Calculated properties

Au (gold), +3% equibiaxial strain in (001) | SevenNet-0 (machine-learned potential) | elastic strain energy 3.522 meV/atom | mean in-plane stress σ_∥ (positive = tensile) 1.018 GPa
rhombohedral Li2TaNbO6 (#148), +1% equibiaxial strain in (0001) | GGA-PBEsol | elastic strain energy 1.311 meV/atom | mean in-plane stress σ_∥ (positive = tensile) 2.394 GPa
spinel magnesium chromite, uniaxial strain ε = -2.4% along [111] | PET-OMat-S (machine-learned potential) (remark: not the ground state) | elastic strain energy 4.802 meV/atom | uniaxial stress (tension positive) -5.740 GPa
cubic CdPb3Te4 (#221), under biaxial strain of +2.4% in the (001) plane, other dimensions fixed | GFN1-xTB (tight binding) | elastic strain energy 25.11 meV/atom | mean in-plane stress σ_∥ (positive = tensile) 5.176 GPa
β-HfMo2O8 (C2/c), +2% biaxial strain in the (001) plane, other dimensions held | GGA-PBEsol | elastic strain energy 7.249 meV/atom | mean in-plane stress σ_∥ (positive = tensile) 4.816 GPa
α-caustic soda (#63), +3% equibiaxial strain in (001) | GGA-PBEsol | elastic strain energy 3.323 meV/atom | mean in-plane stress σ_∥ (positive = tensile) 1.763 GPa
CaBi2SnO6 (R-3), +1.5% biaxial strain in the (0001) plane, other dimensions held | AM05 | elastic strain energy 4.012 meV/atom | mean in-plane stress σ_∥ (positive = tensile) 3.036 GPa
TaTiSi2 (Cmmm), +1.6% biaxial strain in the (010) plane | PET-OMAD-S (machine-learned potential) | elastic strain energy 7.730 meV/atom | mean in-plane stress σ_∥ (positive = tensile) 4.942 GPa
orthorhombic CoCuGeSi (#26), uniaxial strain ε = -2.4% along [010] | PET-OMat-S (machine-learned potential) | elastic strain energy 2.070 meV/atom | uniaxial stress (tension positive) -2.022 GPa
Sn (Imma), -3% biaxial strain in the (001) plane | GFN1-xTB (tight binding) (remark: doubtful) | elastic strain energy 36.40 meV/atom | mean in-plane stress σ_∥ (positive = tensile) -9.146 GPa
Fe8Co5Ni3 (P2/m), -0.8% biaxial strain in the (001) plane | EAM (force field) (remark: doubtful: it relaxed to a cell whose proportions differ from the given one's by over 8%) | elastic strain energy 0.704 meV/atom | mean in-plane stress σ_∥ (positive = tensile) -1.234 GPa
MgZnO2 (Pmn21), +2% biaxial strain in the (001) plane, other dimensions held | PET-OMAD-S (machine-learned potential) | elastic strain energy 8.647 meV/atom | mean in-plane stress σ_∥ (positive = tensile) 5.585 GPa
rocksalt potassium fluoride, uniaxial strain ε = -2% along [001] | PBE+D3(BJ) | elastic strain energy 1.731 meV/atom | uniaxial stress (tension positive) -1.507 GPa
orthorhombic Fe2CoNi (#47), +1% equibiaxial strain in (100) | EAM (force field) | elastic strain energy 1.949 meV/atom | mean in-plane stress σ_∥ (positive = tensile) 2.709 GPa
orthorhombic PtSn4 (#68), +2% equibiaxial strain in (001) | MACE-MPA-0 (machine-learned potential) | elastic strain energy 5.915 meV/atom | mean in-plane stress σ_∥ (positive = tensile) 1.862 GPa
trigonal Ga5AlSb6 (#156), +1.5% equibiaxial strain in (11-20) | r²SCAN | elastic strain energy 4.408 meV/atom | mean in-plane stress σ_∥ (positive = tensile) 1.670 GPa
orthorhombic ordered RuCl2.5Br0.5 (#38), +1.5% equibiaxial strain in (001) | rev-vdW-DF2 (remark: doubtful) | elastic strain energy 2.508 meV/atom
hexagonal In2SbI (#186), +2% equibiaxial strain in (0001) | PBE+D3(BJ) | elastic strain energy 4.305 meV/atom | mean in-plane stress σ_∥ (positive = tensile) 0.833 GPa
tetragonal HfSi4C3Ge2 (#119), uniaxial strain ε = -1% along [001] | GGA-PBEsol (remark: doubtful) | elastic strain energy 0.770 meV/atom
tetragonal VTaC2 (#141), uniaxial strain ε = -2% along [100] | PET-OMat-S (machine-learned potential) | elastic strain energy 7.339 meV/atom | uniaxial stress (tension positive) -11.80 GPa
cubic Ca3In (#225), +0.75% equibiaxial strain in (111) | CHGNet 0.3.0 (machine-learned potential) | elastic strain energy 0.563 meV/atom | mean in-plane stress σ_∥ (positive = tensile) 0.355 GPa
CuPt-ordered Ga2PAs (R3m), +0.5% uniaxial strain along [11-20] | GFN1-xTB (tight binding) | elastic strain energy 0.139 meV/atom | uniaxial stress (tension positive) 0.409 GPa
WC-type niobium(III) nitride (#187), -2.4% equibiaxial strain in (0001) | MACE-MPA-0 (machine-learned potential) | elastic strain energy 32.12 meV/atom | mean in-plane stress σ_∥ (positive = tensile) -20.61 GPa
L12 Fe3Ni, -2.4% equibiaxial strain in (111) | PET-OMat-S (machine-learned potential) | elastic strain energy 17.72 meV/atom | mean in-plane stress σ_∥ (positive = tensile) -13.21 GPa